Computed values

At the vdW-DF3-opt2 level, Sn at the As position (SnAs) (site 1 of 5) in Al₃As₅In₄P₂ [Cm] (1 of 15 replaced) (remark: doubtful: it includes the strain energy of another functional's geometry) shows a substitutional energy of 1.89 eV.
According to r2SCAN+rVV10, Ta at the Al position (TaAl) in AlO₄W [C2/m] (1 of 6 replaced) has a calculated largest gap near EF of 1.215 eV and a calculated energy gap between occupied and unoccupied states of 0.000 eV.
According to PBEsol, HfMoN [P4/nmm] has a density of states within about 0.4 eV of the Fermi energy of 0.411 states/eV per atom.
At the BEEF-vdW level, Nb at the Zn position (NbZn) in chalcopyrite As₂SiZn [I4̄2d] (1 of 10 replaced) shows a total spin moment per cell of 1.073 μ_B and a largest single-site spin moment (m_max) of 0.663 μ_B.
At the MACE-MPA-0 (machine-learned potential) level, MgPb₂S₃ [Immm] shows a bulk modulus B0 of 53 GPa.
According to r2SCAN+SOC, the (101̄0) face of Pd₆Sb₂Si [P6̄2m] (6.0 Å thick film) has an electron work function of 4.70 eV.
At the r²SCAN level, In substituting for Al (site 2 of 3) in Ti4TaAl5 [P4/mmm] (1 in 20) shows a density of states within about 0.4 eV of the Fermi energy of 0.726 states/eV per atom.
According to LDA, the (10-10) surface of Zr6Al2P [P-62m] (6.5 Å film) has a density of states within about 0.2 eV of the Fermi energy of 1.476 states/eV per atom.
At the LDA level, C at the N position (CN) (next to 3 In, 2 Sc and 1 Y) in ordered YSc₀.₅In₀.₅N₂ [Pmm2] (1 of 16 replaced) (remark: doubtful: it includes the strain energy of another functional's geometry) shows a substitutional energy of 4.05 eV.
According to LDA, the (100) face of ordered In₀.₇₅Ga₀.₂₅P [I4̄2m] (11.5 Å thick film) (remark: doubtful: it includes the strain energy of another functional's geometry) has an E_surf of 1.12 J/m².
At the HSE06 level, P at the O position (PO) in Ba₃OSn [Imma] (x_P = 12.5%) shows a calculated energy gap between occupied and unoccupied states of 0.000 eV.
According to r²SCAN, As at the Se position (AsSe) (next to 4 Cd) in Cd₃Hg₃S₄Se₂ [P3m1] (1 of 6 replaced) has a substitutional energy of 2.18 eV.
According to r²SCAN, FeIr₂Pd [R3̄m] has a magnetic moment per atom of 0.72 Bohr magnetons per atom.
Experimentally, undoped MgO3Si (enstatite, Pbca) has a band gap of 8.8 eV (300 K, normal-incidence specular reflectance). According to DD-r2SCANH, Se at the Si position (SeSi) in MgO₃Si post-perovskite [Cmcm] (x_Se = 25%) has a calculated largest gap near EF of 4.441 eV and a calculated energy gap between occupied and unoccupied states of 4.441 eV.
At the r²SCAN level, FeMo₂Ta₃ [P4/mmm] shows a bulk modulus B0 of 224 GPa.
At the HISS level, InPY₂ [R3̄m] shows a calculated band gap of 0.00 eV.
At the HSE06 level, a (110)-cut slab of Ba₅GaMg₄ (approximately 9 Å thick, {110} in cubic notation) shows a density of states within about 0.2 eV of the Fermi energy of 0.840 states/eV per atom.
According to HSE06, the (0001) face of MoNi₃Pt₃ [P6₃/m] (4.3 Å thick film) has an electron work function of 5.18 eV.
According to MACE-MPA-0 (machine-learned potential), Sb₂SnSrZn [Cmc2₁] has an atomic volume of 29.9 Å³ per atom.
According to DD-PBE0, a neutral native O interstitial (Oᵢ) in GeNa₂O₄Zn [Pc] (cell size N_atoms = 32) has a calculated largest gap near EF of 5.883 eV and a calculated energy gap between occupied and unoccupied states of 5.883 eV.
According to PET-OMat-S (machine-learned potential), a neutral C interstitial in Mg2Pt3Ga2 [R-3m] (28-atom cell, from the pure elements) has a defect formation enthalpy ΔHf of 3.27 eV.
At the HSE06 level, neutral antisite Sn on the Pt sublattice (SnPt) in O₄PtSn [P2/m] (cell size N_atoms = 24) shows a calculated largest gap near EF of 2.314 eV and a calculated energy gap between occupied and unoccupied states of 2.314 eV.
According to r²SCAN, neutral O in an interstitial position (Oᵢ) in AgCl₆LiPb₂ [R3] (relative to the pure elements, supercell of 40 atoms) has a defect formation enthalpy ΔHf of 1.05 eV.
At the optB88-vdW level, V3Ni [Pm-3n] shows a density of states within about 0.4 eV of the Fermi energy of 1.353 states/eV per atom.
At the SCAN+rVV10 level, In at the Si position (InSi) (4-fold site) in ordered SrZn₂Ge₀.₅Si₁.₅ [P4̄m2] (1 of 12 replaced) (remark: doubtful) shows a density of states within about 0.4 eV of the Fermi energy of 0.184 states/eV per atom.
According to r2SCAN+SOC, Zn at the Nb position (ZnNb) in NbS [P3m1] (1 of 18 replaced) has a density of states within about 0.4 eV of the Fermi energy of 0.582 states/eV per atom.
According to PBEsol, Mg2CuAl [P4mm] has an elastic modulus C13 of 48.81 GPa, an elastic modulus C33 of 80.88 GPa, an elastic modulus C44 of 26.55 GPa, a Poisson's ratio (Voigt–Reuss–Hill average) of 0.304, a polycrystalline longitudinal sound velocity of 5.391 km/s and an isotropic aggregate VS of 2.859 km/s.
At the HISS level, the (112̄0) face of Al₂InPSb₂ [P3m1] (8.5 Å thick film) (remark: doubtful: this k-mesh is coarse for a metal) shows an ionization energy of 5.53 eV.
Experiment gives bulk Bi2MgO6 (P42/mnm) an optical gap of 1.61 eV (diffuse reflectance). At the LDA level, the (001) face of trirutile-type Bi₂MgO₆ (4.9 Å thick film) shows a calculated smallest valence-to-conduction band gap at the same k-point of 0.871 eV.
According to MACE-MPA-0 (machine-learned potential), AgCoCu₂In [Cmcm] has an atomic volume of 15.0 Å³ per atom.
According to LDA, Br at the Te position (BrTe) (next to 3 Ta) in HfS₂TaTe₂ [P3m1] (x_Br = 25%) has a density of states within about 0.4 eV of the Fermi energy of 0.478 states/eV per atom.
At the TPSS level, neutral antisite P on the As sublattice (PAs) (site 2 of 7) in ordered InP₀.₁₂₅As₀.₈₇₅ [Pm] (cell size N_atoms = 32) shows a calculated energy gap between occupied and unoccupied states of 0.000 eV.